Cu lattice diffusion in face-centred cubic Al
functional: RPBE
remark: the same calculation in r2SCAN missed its lab check
relative stability of substitutional Cu (energy above the lowest-energy Cu state there): 0.00 eV
relative energy of the substitutional Cu–vacancy pair on Al sites, referenced to the most stable Cu state there: 0.64 eV